Formula	Symmetry	System	Method	Remark	Highest-frequency Γ mode without LO–TO splitting [cm^-1]
B2 CoSc	-	-	HISS	without LO-TO splitting	236
chalcopyrite AlCuSe$_2$	I$\bar{4}$2d, tetragonal	uniaxial [110] strain of +2.25%, laterally clamped	HSE06	without LO-TO splitting	360
AlGa$_2$SbTe$_3$	Cm, monoclinic	lattice fixed to that of Ga$_2$AlAsTe$_3$	r2SCAN	without LO-TO splitting	381
OsSi$_4$P$_4$	P1, triclinic	-1.5% uniaxial strain parallel to [010]	r2SCAN	without LO-TO splitting	537